{"formula": "(001)-oriented GaRh3As2 surface", "sg": "P21/m, #11", "xc": "RPBE", "DFT (RPBE) adsorption energy for C* [eV]": 2.34}
{"formula": "(01-12)-oriented Rh3Tm2Ge surface", "sg": "R-3m, #166", "xc": "RPBE", "DFT (RPBE) adsorption energy for C* [eV]": 1.66}